First-principles data

LDA on r²SCAN+rVV10 geometries run on freestanding (210)-oriented antipolar Pbca HfO2 thin film with a thickness of 8 cation layers, indexed on a 10.0 × 5.2 × 5.0 Å cell, with 3 H2O taken up on each face per 73 Å² cell (remark: not checked against measurements; sensitive to the arrangement of H) finished: absolute electrostatic potential energy difference between the vacuum regions on either side of the slab = 0.01 eV
r²SCAN+rVV10 on rescaled r²SCAN geometries run on HfN (hafnium nitride) in Fm-3m, He bound to the N vacancy, He next to 3 Hf and 3 N, including the vacancy's formation, He taken from He gas, removed N referred to the pure element (remark: not checked against measurements) finished: dissolution energy neglecting zero-point vibrations = 7.10 eV, energy of dissolution (r2SCAN ZPVE included) = 7.21 eV
LDA run on Hf0.5Zr0.5O2:(Ba,Ta) in the polar Pca2₁ phase, on 3.12% and 6.25% of cation sites respectively, stress-free, one quasi-random Zr15Hf14Ta2BaO64 cell (remark: not checked against measurements) finished: ⟨ε_∞⟩ = 5.40
r²SCAN run on crystalline InGaZnO4 (R3m) containing 4.9×10²⁰ cm⁻³ of substitutional Zr on 4% of the In positions, crystal with Ga and Zn in separate layers, periodic array of neutral dopants, at the undoped r2SCAN lattice, no spin-orbit coupling (remark: not checked against measurements) finished: E_V(doped) − E_V(undoped) with the host cores aligned = -0.003 eV, remaining spectral weight at the top of the valence band = 99 %, Zr share of the VB edge = 0.0 %, E_C(doped) − E_C(undoped) with the host cores aligned = 0.024 eV, spectral weight P_Km(k) of the conduction band edge state = 99 %, percentage contribution of zirconium to the conduction band minimum (CBM) = 0.3 %
r²SCAN run on amorphous In-Ga-Zn oxide (In:Ga:Zn = 1:1:2), O atom (neighbours Ga at 1.82 Å (which has 3 O), Zn at 1.96 Å (4 O), In at 2.02 Å (4 O); 2.8 Å from the defect) at an O vacancy with one H 2.2 Å away (charge 0; as H on metal; the missing O was bonded to 2 Ga and 1 Zn; the metals nearest to the vacant site are Ga at 1.9 Å, Zn at 2.5 Å, Ga at 2.7 Å, Zn at 3.1 Å and Zn at 3.2 Å) (remark: not checked against measurements; a learned potential made the glass; this form is never the stable one in HSE06) finished: ¹⁷O isotropic hyperfine coupling constant = -44.1 MHz, smallest-magnitude ¹⁷O A-tensor principal component = -33.6 MHz, principal ¹⁷O HFCC (middle in magnitude) = -34.3 MHz, ¹⁷O HFC tensor principal value of greatest magnitude = -64.5 MHz
r²SCAN with half a core hole run on amorphous InGaZnO4 generated with a cooling rate of 270 K/ps, O atom (neighbours Ga at 1.93 Å (which has 5 O), Zn at 2.03 Å (5 O), In at 2.12 Å (6 O), In at 2.28 Å (6 O)), defect-free, quenched sample 5, rearranged to a lower form, 1 eV broadening, energy scale calibrated to ZnO's measured peak (remark: such values missed their lab check; a learned potential made the glass) finished: O K-edge onset energy (σ = 0.25 Mb) = 532.17 eV, normalized first moment of the O K-edge XAS spectrum over 528–548 eV = 538.83 eV, E_peak (O K-edge XAS, peak 1 of 2) = 534.5 eV, photon energy of O K-edge absorption peak 2 of 2 = 539.8 eV
RPBE//rev-vdW-DF2 run on reaction Ru(cod)(CO)3* → Ru(CO)3* + cod* on Ru(0001) precovered with 7.5 NH per nm², 1.59 nm² cell, cod: 1,5-cyclooctadiene (remark: the layer has a lower arrangement that the search missed; only an estimate, as no saddle converged) finished: TS energy vs. gas-phase reactant = 1.24 eV, ΔE_TS relative to the clean surface (gas-phase reference for both) = 0.36 eV
RPBE//rev-vdW-DF2 run on Ni(iPr-amd)2 adsorbed on Ni/Si-terminated NiSi(111) precovered with 3.9 CH3 per nm², 1.54 nm² cell, iPr-amd: N,N'-diisopropylacetamidinate (remark: the same calculation in rev-vdW-DF2 missed its lab check on clean surfaces; an adsorbed state may be short-lived) finished: E_ads (negative if bound) = 0.75 eV
HSE06 run on N vacancy with 2 H atoms added near the interface between Al2O3 and Al0.25Ga0.75N(0001), 1.5 Å into the Al0.25Ga0.75N from interface 1, the Ga face, (0001), of Al0.25Ga0.75N against Al2O3 (remark: one site in one model; its depth differs with its charge) finished: M_tot (spin) for charge state +2 = 1 Bohr magnetons, largest Hirshfeld atomic magnetic moment, on Ga, in charge state +2 = 0.24 Bohr magnetons
RPBE//r²SCAN+rVV10 run on CuCl (110), reaction Cu* + dmpe(g) → Cu(dmpe)* (dmpe = 1,2-bis(dimethylphosphino)ethane) at a top Cu atom (originally bonded to 3 Cl), 1.60 nm² cell (remark: not checked against measurements; the whole slab distorted, so it may not be the real surface) finished: ligand-uptake reaction energy = -0.83 eV
r²SCAN run on beta-Si3N4 in P6_3/m, (C_Si–B_Si) defect complex, net spin 1 μB at charge -2 and 0 μB at charge -3 (remark: the pair isn't bound at some charges; such energies were too low in their lab check) finished: vertical optical ionization energy, electron to the conduction band, initial charge state -3 = 3.31 eV, photon energy of vertical emission on hole capture at charge -3, if radiative = 1.68 eV
r²SCAN run on polar orthorhombic ZrO2 (space group 29) with a cation-site Ce fraction of 6.25%, clamped to the polar phase's (001) plane at +2% biaxial strain, in its own lowest orientation, one quasi-random Zr30Ce2O64 cell (remark: not checked against measurements) finished: ΔE vs. polar Pca21 film = -11.3 meV per formula unit
PBE0-D3(BJ)/SMD//B3LYP-D4 run on Si nitride Si-N bond cleavage by HF2⁻ (SiF3-N(SiH3)2 cluster, aqueous phase), 2 further explicit waters, etchant at 1 mol/L, an alternative to the lowest path found, associative path (remark: this method missed its lab check; ωB97M-V's Si-N barriers are far below those from measured etch rates) finished: free energy of activation ΔG_act (25 °C, max. rise from reactants or any prior minimum) = 37.2 kJ mol⁻¹
HSE06 at r²SCAN's lattice run on zircon-type ZrSiO4, (P_Si–Al_Si) defect complex, charge 0, Cs symmetry finished: ⟨d(P–O)⟩ over 4 O neighbors of the defect P = 1.538 angstrom
r²SCAN+rVV10 run on HfS2 (hafnium sulfide) in P-3m1, 1T polytype finished: Bader charge of S on the site beside 3 Hf = -1.09 e, Bader charge of Hf on the site beside 6 S = 2.18 e
PBE0-D3(BJ) on r²SCAN+rVV10 geometries run on amorphous SiO_x (x = 1.75) in a supercell of composition Si40O70, reaction Si-Si + HCl → Si-Cl + H-Si of one molecule with one Si-Si bond, at one 2.38 Å bond picked as typical, with the attacked Si bonded to 3 O and 1 Si, and the leaving Si to 3 O and 1 Si at angles of 107°, 108° and 118° to the bond (remark: barely checked against measurements; the glass is a bond-switching model; other bonds change too; probably about 0.2 eV too low, to judge by coupled cluster on molecules) finished: E_TS (vs. free gas + empty glass) = 1.62 eV, barrier to reaction from the molecule's energetically most favourable state beside the bond = 1.68 eV
RPBE on r²SCAN geometries run on Ni-Al compound Ni2Al3 in P-3m1, vacancy-mediated migration of silicon, on Al's site, paired with a vacancy of Al (remark: not checked against measurements) finished: vacancy–solute binding energy, positive for attraction = 0.12 eV
RPBE//rev-vdW-DF2 run on CCCH2CC(O)O* → CCH2CC(O)O* + C* on Ir(100) (remark: not checked against measurements) finished: energy change of the surface reaction, each species adsorbed on its own = -0.58 eV
HSE06 on r²SCAN geometries run on amorphous oxide with a metal composition of In:Ga:Zn = 3:2:1, O atom (bonded to 1 In and 2 Ga; 2.69 Å from the defect) at an O vacancy holding one H (charge +1; as H on metal; the missing O was bonded to 2 In and 2 Ga; nearest metals Ga at 1.8 Å, Ga at 2.1 Å, In at 2.5 Å, In at 2.6 Å and In at 3.6 Å) (remark: such values missed their lab check; a learned potential made the glass) finished: nuclear quadrupole coupling constant C_Q of ¹⁷O = 4.44 MHz
HSE06 ΔSCF on r²SCAN+rVV10 geometries run on α-cristobalite SiO2(101) with 4.9 single silanols per nm², Si atom (in CH5O3Si; bonded to H, O and C, and to O of the surface) of the adsorbed product of the step O-SiH2Me* + O3 → O-SiHMe(OOOH)* (earlier: SiH3Me binds at O-H and loses H as H2), coverage 0.61 per nm² (remark: not checked against measurements; the product may have lower forms) finished: core-level Si 2p3/2 binding-energy shift (relative to Si bonded to 3 H and C in gaseous SiH3Me) = 0.86 eV
rev-vdW-DF2 run on N2O* → N2* + O* on Rh(111) precovered with 1.3 hfac nm⁻², 1.57 nm² cell, hfac: hexafluoroacetylacetonate finished: N-O bond length in the transition state (breaking bond) = 1.55 angstrom, transition-state imaginary-mode wavenumber with immobile slab atoms, sign dropped = 511 cm-1, net atomic Bader charges summed over the adsorbate in the transition state = -0.67 e, zero-point energy correction to the forward activation energy = -0.04 eV
r²SCAN+rVV10 run on amorphous ZnSnO3 network, one H2O molecule, at one cell's lowest site, centred 2.42 Å from the nearest atom of the undisturbed glass, closest contact H to O 1.71 Å, at rest (remark: a learned potential made the glass; for the intact gas, which may also react with the glass; the energy may include a settling of the glass; a lower site may be missing) finished: 7th highest harmonic eigenfrequency of the guest with the glass immobilised = 330 cm-1, 8th highest harmonic eigenfrequency of the guest with the glass immobilised = 320 cm-1, 9th highest harmonic eigenfrequency of the guest with the glass immobilised = 280 cm-1
r²SCAN run on ZrO2 (zirconium oxide) in P4_2/nmc, cleavage along the (001) plane, tetragonal structure, cut between atomic planes 0.56 Å apart, with O outermost on both sides finished: broken-bond density = 30.8 per nm², elastic stiffness C′_33 (x′_3 along the plane normal) = 298 GPa
BEEF-vdW on rev-vdW-DF2 geometries run on bare tetragonal SrTiO3(001), SrO-ended, ordered monolayer of the thiol C4H10S (R-SH → RS* + H*, R = butyl, H* on a surface anion), 4.95 molecules per nm², 3 per cell (remark: not checked against measurements; protons moved, so the layer isn't quite the equation's product) finished: per-molecule reaction energy ΔE_r (from the uncoated surface and gaseous reactant, ΔE_r < 0 favorable) = -1.20 eV
HSE06 on r²SCAN geometries run on SiC in P63mc, interstitial Na at the single Shockley stacking fault (4,2) on (0001), 6H polytype, Zhdanov numbers counted towards the Si face, charge +1 (remark: not checked against measurements) finished: guest–fault segregation energy from the favourable side of the polar fault, lowest site near its centre, negative if bound = 0.046 eV
PBEsol on HSE06 geometries run on ordered Hf0.5Zr0.5O2 in Pc, (O_i–Si_Hf) defect complex, polar orthorhombic phase, Hf and Zr in alternate (001) planes, charge +1, spin 1/2, about C1 symmetry, nucleus: O with 2 Zr at 2.11 to 2.29 Å and 2 Hf at 2.16 to 2.27 Å, 3.51 Å from the atom with the most spin (remark: this charge is never the stable one) finished: isotropic ¹⁷O hyperfine constant A_iso = -6.92 MHz, axial component of the ¹⁷O hyperfine tensor, (A∥ − A_iso)/2 = -7.23 MHz, nuclear quadrupole coupling constant of ¹⁷O = -1.34 MHz, N↑ − N↓ in the atom's Voronoi cell = 0.044 electrons
HSE06 run on near-interface O interstitial at Al2O3 on GaN(0001), 3.8 Å into the amorphous Al2O3 from interface 1, the Ga face, (0001), of GaN against Al2O3, bonded to 2 Al + 1 O at charge 0, bonded to 3 Al at charge -2 (remark: one site in one model; this method missed its lab check) finished: (0/-2) charge transition level above the VBM of GaN = 1.02 eV, thermodynamic transition level (0/-2), energy below the conduction band edge of GaN = 2.19 eV, (0/-2) charge transition level above the a-Al2O3 VBM = 1.85 eV, trap depth below the conduction band of amorphous Al2O3, 0/-2 transition = 3.59 eV
PBEsol with a finer k-mesh on r²SCAN+rVV10 geometries run on parallel-plate capacitor of wurtzite-type Ga0.67Sc0.33N(0001) with both W(110) plates grounded, 8 cation planes thick, ordered alloy with zigzag chains of the rarer cation, bcc W strained to fit the film, single domain (remark: the same calculation in HSE06 missed its lab check; an interface reacted) finished: Φ_n (P pointing away from the interface) = 0.92 eV, φ_Bn at the interface where P points from the film into the electrode = 1.52 eV, hole SBH at the interface on the tail side of the polarization vector = 2.12 eV, p-type Schottky barrier with polarisation pointing towards the interface = 1.51 eV
HSE06 run on a Ga vacancy with added H near the interface of Al2SiO5 on GaN(0001), 3.5 Å into the GaN from interface 1, the Ga face, (0001), of GaN against Al2SiO5 (remark: one site in one model; the defect moves or rebonds away from this site; includes a wider rearrangement of the stack; not checked against measurements) finished: binding energy of H relative to a free H atom (positive if bound), charge state +2 before and after binding = 3.88 eV
r²SCAN on r²SCAN+rVV10 geometries run on bare GaN(10-10) surface, intact adsorbed WF6, coverage 1.01 per nm² (remark: partly dissociated, with a bond stretched by over 18%) finished: adsorption-induced vacuum level shift ΔE_vac (relative to the surface without adsorbate) = 0.97 eV
HSE06 on r²SCAN geometries run on indium gallium oxide (amorphous, 3 In per 1 Ga), O atom (bonded to 2 In and 1 Ga; 3.58 Å from the defect) at an O vacancy holding one H (charge +1; as H on metal; the missing O was bonded to 4 In; nearest metals In at 1.9 Å, In at 2.3 Å, In at 2.6 Å, In at 2.8 Å and In at 3.3 Å) (remark: such values missed their lab check; a learned potential made the glass) finished: nuclear quadrupole coupling constant C_Q of ¹⁷O = 5.80 MHz
r²SCAN+rVV10 run on acetylacetone (enol) adsorbed on fluorinated bixbyite Y2O3(111), with 9.3 F per nm², coverage 0.52 per nm², intact (remark: one of several forms of this termination; at best metastable, as a reacted form is lower in r2SCAN+rVV10) finished: surface deformation energy = 1.37 eV, deformation energy of the adsorbate = 2.11 eV, interaction energy of the deformed adsorbate and surface = -4.79 eV, nonlocal correlation contribution to the adsorption energy (dispersion) = -0.50 eV